Computed values

Q: What does r2SCAN give for Ce6Pd6P17 (I-43m)?
A: The nearest neighbours (P–P) is 2.20 Å, the nearest neighbours (Pd–P) is 2.35 Å and the nearest neighbours (Ce–P) is 2.96 Å.

Task: estimate the r²SCAN shifted to the HSE06 gap result for triclinic SrAl2(P2O7)2 (#2).
Answer: refractive index at 589 nm (at 27° from a) 1.62, refractive index at 589 nm (at 40° from c) 1.63 and refractive index at 589 nm (at 29° from b) 1.63

Q: What does HSE06 give for rhombohedral lithium ytterbium sulfide (LiYbS2) (#166)?
A: The theoretical least direct gap is 2.41 eV.

Q: What does r2SCAN give for Zr3O (R-3c)?
A: The interband ε2 (3 eV) is 17 and the interband ε2 (5 eV) is 8.2.

Q: What does r2SCAN give for cubic intermetallic Fe3Ni (#225)?
A: The plasma frequency is 6.72 eV, the rms Fermi velocity is 5.27 ×10⁵ m/s, the resistivity times mean free path is 8.56 ×10⁻¹⁶ Ω m² and the spin polarisation of current is 80 %.

Task: estimate the r²SCAN+rVV10 shifted to the HSE06 gap result for trigonal cesium terbium holmium sulfide (Cs2TbHoS4) (#164) (remark: 4f levels left out).
Answer: onset of direct absorption at 1 per μm 3.72 eV, theoretical onset above band gap 0.66 eV, onset of direct absorption at 10 per μm 3.87 eV, direct absorption at 589 nm 0.00 per μm and efficiency of an ideal solar cell 0.5 μm thick by direct absorption 0.4 %

Task: estimate the r2SCAN result for tetragonal intermetallic TiCoPt2 (#123).
Answer: sizes of spin moments (with spin-orbit coupling, Co) 1.73 μB

Q: What does r²SCAN+rVV10 shifted to the HSE06 gap give for orthorhombic K9BiP4S16 (#18)?
A: The onset of direct absorption at 1 per μm is 2.95 eV, the theoretical onset above band gap is 0.06 eV, the onset of direct absorption at 10 per μm is 3.60 eV, the direct absorption at 589 nm is 0.00 per μm and the efficiency of an ideal solar cell 0.5 μm thick by direct absorption is 4.7 %.

Task: estimate the r²SCAN+U+rVV10 result for tetragonal francium manganese chloride (Fr3MnCl5) (#140).
Answer: nearest neighbours (Mn–Cl) 2.36 Å and nearest neighbours (Fr–Cl) 3.46 Å

Q: What does r²SCAN+rVV10 shifted to the HSE06 gap give for Rb3Ca2I2Cl5 (I4/mmm)?
A: The onset of direct absorption at 1 per μm is 5.33 eV, the theoretical onset above band gap is 0.06 eV, the onset of direct absorption at 10 per μm is 5.97 eV, the direct absorption at 589 nm is 0.00 per μm and the efficiency of an ideal solar cell 0.5 μm thick by direct absorption is 0.0 %.

Task: estimate the r²SCAN shifted to the HSE06 gap result for tetragonal silver cadmium aluminum sulfide (AgCd2AlS4) (#121).
Answer: theoretical onset above band gap 0.14 eV, onset of direct absorption at 10 per μm 4.03 eV, direct absorption at 589 nm 0.00 per μm and efficiency of an ideal solar cell 0.5 μm thick by direct absorption 10.0 %

Task: estimate the r²SCAN+rVV10 result for triclinic C7H7NO3S (#2).
Answer: electrons per atom (filled shells, C 2p) 2.9, band centre from the valence band top (filled shells, C 2p) -5.00 eV, electrons per atom (filled shells, H 1s) 0.7, band centre from the valence band top (filled shells, H 1s) -5.84 eV, electrons per atom (filled shells, O 2p) 4.5 and band centre from the valence band top (filled shells, O 2p) -3.47 eV

Q: What does r2SCAN give for monoclinic intermetallic Pd2Ag2Bi (#12)?
A: The interband ε2 (0.5 eV) is 38, the interband ε2 (0.75 eV) is 38, the interband ε2 (1 eV) is 35, the interband ε2 (1.25 eV) is 26, the interband ε2 (1.5 eV) is 21 and the interband ε2 (2 eV) is 16.

Q: What does r2SCAN give for tetragonal Ti5SiSb2 (#140)?
A: The formation energy is -0.70 eV/atom.

Task: estimate the r2SCAN result for tetragonal intermetallic Ir2VAl (#123).
Answer: nearest neighbours (Ir–Al) 2.59 Å and nearest neighbours (Ir–V) 2.66 Å

Q: What does r2SCAN give for cubic intermetallic TiV2Al (#216)?
A: The mean Bader charge (Ti) is 0.87 e, the mean Bader charge (V) is -0.06 e and the mean Bader charge (Al) is -0.76 e.